Simulation summary

Within r²SCAN, a (010)-oriented surface of SrAlO(BO₃) (Pccn, no. 56) (top layer O, then Sr, O and B, from the bulk band edges) is found to have a conduction band minimum below the vacuum level of 1.14 eV.
Within r²SCAN with HSE06 band edges, a vanadium-on-Mg substitution in Mg₂NbN₃ (C2/c, no. 15) (remark: further charges may be stable) is found to have a photoluminescence linewidth at 300 K for recombination of a valence-band hole with the defect in charge state +1 of 0.48 eV.
The (001) surface of Bi2RuO6 (C2/m) (ending in Bi over O, from the bulk band edges) was studied in HSE06, where its conduction band minimum below the vacuum level equals 4.21 eV.
The Er_Cd defect in wurtz-kesterite Ag₂CdSnS₄ was studied in r²SCAN+rVV10 with HSE06 band edges (remark: 4f levels left out), where its (0/1+) thermodynamic transition level above the valence band edge equals 1.56 eV and its (0/1+) thermodynamic transition level below the conduction band edge equals 0.02 eV.
Within r²SCAN, the (001) surface of CuGe2As3 (Cc) (ending in CuGe2 over 3 As and, on the other side, ending in 3 As over CuGe2) is found to have an average surface energy of the two slab faces of 0.70 J/m^2 and a half the trace of the mean surface stress tensor (tensile positive) of 0.7 N/m.
the half-Heusler TiPtSn (100) surface (top layer a half layer of Pt, then TiSn) was studied in r²SCAN, where its mean of the two principal surface stresses (tension positive) equals 1.7 N/m.
BaCu (R3̄m, no. 166) was studied in r²SCAN+rVV10, where its monolayer strain on release from the crystal equals -0.4 %, its center-to-center distance between adjacent layers in the bulk equals 8.23 Å and its closest interlayer contact distance equals 4.83 Å.
the Li₂Nb₄O₁₁ (010) surface (C2/m, no. 12) (top layer Li₂Nb₄O₁₁, then Li₂Nb₄O₁₁, from the bulk band edges) was studied in HSE06, where its conduction band minimum below the vacuum level equals 3.82 eV.